HCO adsorbed on Ru(0001) precovered with 0.6 cymene per nm², 1.59 nm² cell, cymene: p-cymene by RPBE//rev-vdW-DF2 (remark: the same calculation in rev-vdW-DF2 missed its lab check on clean surfaces; an adsorbed state may be short-lived; the clean surface's cell may differ in width) → E$_{ads}$ − E$_{ads}$(clean surface), positive if weaker -0.02 eV
SiH2I2 adsorbed on Si-terminated C54-TiSi2(111) precovered with 3.9 (Cp) per nm², 1.82 nm² cell by rev-vdW-DF2 (remark: this method missed its lab check on clean surfaces; an adsorbed state may be short-lived; it may split as it lands; a pose with a barely broken bond is lower; the layer has a lower arrangement that the search missed; the clean surface's cell may differ in width; it binds differently on the clean surface) → E$_{ads}$ − E$_{ads}$(clean surface), positive if weaker 0.04 eV
Rh(EtCp)(CO)2 adsorbed on Rh(111) precovered with 10.2 O per nm², 1.57 nm² cell by optB88-vdW//rev-vdW-DF2 (remark: the same calculation in rev-vdW-DF2 missed its lab check on clean surfaces; it may split as it lands) → E$_{ads}$ − E$_{ads}$(clean surface), positive if weaker 0.91 eV
TiCpCl3 adsorbed on Al-terminated γ-TiAl(110) precovered with 6.6 H per nm², 1.37 nm² cell by optB88-vdW//rev-vdW-DF2 (remark: the same calculation in rev-vdW-DF2 missed its lab check on clean surfaces; the layer rearranges into a lower form than its reference; it binds differently on the clean surface) → E$_{ads}$ − E$_{ads}$(clean surface), positive if weaker -0.86 eV
COOH adsorbed on C$_6$H$_6$-precovered Mo(110) with 1.7 C$_6$H$_6$ per nm², 1.75 nm² cell by optB88-vdW//rev-vdW-DF2 (remark: the same calculation in rev-vdW-DF2 missed its lab check on clean surfaces; the clean surface's cell may differ in width) → E$_{ads}$ − E$_{ads}$(clean surface), positive if weaker -0.08 eV
Al(N(CH3)2)3 adsorbed on Al-terminated θ-CuAl2(001) precovered with 6.6 I per nm², 1.83 nm² cell by RPBE//rev-vdW-DF2 (remark: the same calculation in rev-vdW-DF2 missed its lab check on clean surfaces; it binds differently on the clean surface) → E$_{ads}$ − E$_{ads}$(clean surface), positive if weaker 1.48 eV
SiH$_3$SiHSiH$_3$ adsorbed on I-precovered (5.2 nm⁻²) Si-terminated NbSi$_2$(10$\bar{1}$2), 1.53 nm² cell by rev-vdW-DF2 (remark: this method missed its lab check on clean surfaces; the surface itself rearranges; the layer rearranges into a higher form than its reference, and a lower one may exist; an adsorbed state may be short-lived) → E$_{ads}$ − E$_{ads}$(clean surface), positive if weaker 1.05 eV
RhCl(CO)2 adsorbed on Si-terminated MnP-type RhSi(011) (axes b < a < c) precovered with 7.6 Cl per nm², 1.58 nm² cell by rev-vdW-DF2 (remark: this method missed its lab check on clean surfaces; the layer rearranges into a higher form than its reference, and a lower one may exist; an adsorbed state may be short-lived; it may split as it lands) → E$_{ads}$ − E$_{ads}$(clean surface), positive if weaker 1.43 eV
AlI$_3$ adsorbed on the PF$_3$-precovered (2.9 nm⁻²), Al/Ir-terminated IrAl(110) surface, 1.02 nm² cell by rev-vdW-DF2 (remark: this method missed its lab check on clean surfaces; an adsorbed state may be short-lived; it may split as it lands) → E$_{ads}$ − E$_{ads}$(clean surface), positive if weaker 0.53 eV
SiH$_3$SiH$_2$ adsorbed on Si-terminated CoSi$_2$(111) with 2.7 Cp groups per nm² adsorbed beforehand, 1.49 nm² cell by RPBE//rev-vdW-DF2 (remark: the same calculation in rev-vdW-DF2 missed its lab check on clean surfaces; the layer rearranges into a higher form than its reference, and a lower one may exist; a bond is so stretched that an adsorbate may be little more than its pieces; the search may have missed a lower arrangement of the layer; the clean surface was searched harder than the layer; the clean surface's cell may differ in width) → E$_{ads}$ − E$_{ads}$(clean surface), positive if weaker 0.74 eV
SiH$_3$SiH$_2$ adsorbed on I-precovered (5.9 nm⁻²) Si-terminated Mo$_3$Si(110), 1.35 nm² cell by rev-vdW-DF2 (remark: this method missed its lab check on clean surfaces; an adsorbate has partly split) → E$_{ads}$ − E$_{ads}$(clean surface), positive if weaker 1.93 eV
Al(CH3CH(CH2)CH3)3 adsorbed on Al/Sc-terminated Al3Sc(111) precovered with 2.5 (Cp) per nm², 2.03 nm² cell by RPBE//rev-vdW-DF2 (remark: the same calculation in rev-vdW-DF2 missed its lab check on clean surfaces; it binds differently on the clean surface) → E$_{ads}$ − E$_{ads}$(clean surface), positive if weaker 0.45 eV
MoBr$_4$ on the Si-terminated tetragonal MoSi$_2$(112) surface at an initial I coverage of 5.6 atoms/nm², 1.24 nm² cell by r²SCAN+rVV10//rev-vdW-DF2 (remark: the same calculation in rev-vdW-DF2 missed its lab check on clean surfaces; the surface itself rearranges; the layer rearranges into a higher form than its reference, and a lower one may exist; it may split as it lands; the search may have missed a lower arrangement of the layer) → E$_{ads}$ − E$_{ads}$(clean surface), positive if weaker 2.79 eV
SiH$_2$I$_2$ adsorbed on the CH$_3$O-precovered Si-terminated TaSi$_2$(10$\bar{1}$2) surface (7.9 CH$_3$O/nm²), 1.53 nm² cell by rev-vdW-DF2 (remark: this method missed its lab check on clean surfaces; the surface itself rearranges; the layer rearranges into a lower form than its reference; an adsorbed state may be short-lived; it may split as it lands; the layer has a lower arrangement that the search missed; the search may have missed a lower arrangement of the layer; may include a further rebuilding of the surface; it binds differently on the clean surface) → E$_{ads}$ − E$_{ads}$(clean surface), positive if weaker 0.77 eV
SiH$_2$I$_2$ adsorbate on the Si-terminated (011) surface of IrSi (axis setting b < a < c) precovered with 7.6 Si atoms per nm², 1.57 nm² cell by optB88-vdW//rev-vdW-DF2 (remark: the same calculation in rev-vdW-DF2 missed its lab check on clean surfaces; an adsorbed state may be short-lived; it may split as it lands; it binds differently on the clean surface) → E$_{ads}$ − E$_{ads}$(clean surface), positive if weaker 0.10 eV
Si3H8 adsorbed on Co/Si-terminated CoSi(100) precovered with 2.6 acac per nm², 1.56 nm² cell, acac: acetylacetonate by optB88-vdW//rev-vdW-DF2 (remark: the same calculation in rev-vdW-DF2 missed its lab check on clean surfaces; an adsorbate has partly split; it may split as it lands; an adsorbed state may be short-lived; the clean surface's cell may differ in width) → E$_{ads}$ − E$_{ads}$(clean surface), positive if weaker 1.74 eV